With PET-OMat-S (machine-learned potential), we obtain for the Au-Ni compound Au₅Ni₄ (C2/m) an energy of formation of 0.1 eV per atom. With r2SCAN meta-GGA, we obtain for the W-Cr-Pt compound WCrPt₆ (Pmm2) a density of 19.36 g/cm³, a mean distance to the nearest neighbour of 2.743 Å, a lattice constant a of 4.529 Å, a lattice constant b of 5.530 Å, a lattice constant c of 4.817 Å and a mean distance from the Pt site to its 12 nearest neighbours of 2.774 Å. Calculations on α-cristobalite GeO₂ with DFT (PBEsol) yield a hole mass (harmonic mean over directions) of 2.706 m_e. Calculations on the lutetium carbide Lu₃C₂ (P3̄m1) with PET-MAD-S 1.6 (machine-learned potential) yield an energy of formation of -0.5 eV per atom. With DFT (PBEsol), we obtain for Zr₃Hf₃GeSi₂ (P6̄2m) an energy of formation of -0.7 eV per atom. With LDA (VWN), we obtain for Hf4O4TeS3 (I4mm) a mean electron mass of 0.37 electron masses. Calculations on In₇N₂PAs₄ (Imm2) with PBEsol+D3(BJ) (remark: doubtful: it includes the strain energy of another functional's geometry) yield an energy of formation of 0.0 eV per atom. With r2SCAN meta-GGA, we obtain for Ga (R3̄m) a lattice constant a of 6.998 Å, a lattice constant c of 18.37 Å, a density of 5.349 g/cm³, a mean distance to the nearest neighbour of 2.518 Å, a shortest distance from Ga to its first shell of neighbours of 2.408 Å and a longest distance from Ga to its first shell of neighbours of 2.688 Å. Experimentally, Ga (alpha (A11), Cmce) has a density of 5.91 g/cm³. With r2SCAN+D3(BJ), we obtain for GeH3BCl5PSi (P21/m) (at 1 GPa) a mean electron mass of 1.79 electron masses. Calculations on the Ba-Zn-Bi compound BaZnBi₂ (I4/mmm) with r2SCAN meta-GGA yield a volume of 32 Å³ per atom. Calculations on PbGaAlZnLa (P4mm) with PET-OMAD-S (machine-learned potential) (remark: doubtful: it relaxed to a cell whose proportions differ from the given one's by over 8%) yield a lowest optical phonon at the zone centre (negative if imaginary) of -31.16 cm⁻¹. With optB88-vdW, we obtain for the scandium palladium antimonide Sc₂PdSb₃ (P4̄m2) (+1.5% (001) biaxial strain) a computed band gap of 0.0 eV. Calculations on the titanium aluminum gallium nitride Ti₆AlGaN₂ (Amm2) with SevenNet-0 (machine-learned potential) yield an energy of formation of -1.1 eV per atom. With HSE06 hybrid DFT, we obtain for the strontium palladium tin phosphide SrPd₂SnP (I4mm) (+2.4% (001) biaxial strain) a computed band gap of 0.0 eV. With DFT (PBEsol), we obtain for the Pt-Co-Ga compound PtCo₃Ga₄ (R3) (ferromagnetic) a density of states within about 0.4 eV of the Fermi level of 0.845 states/eV per atom, a spin polarisation near the Fermi level of -16.64 % and a largest spin moment on one atom of 0.370 μB. With r2SCAN meta-GGA, we obtain for NiAs-type ScTe (P63/mmc) (-0.8% uniaxial strain along [11-20]) (remark: doubtful) a lattice constant c of 6.958 Å. Experimentally, unstrained ScTe (NiAs type, P63/mmc) has a = 4.12, c = 6.748 Å.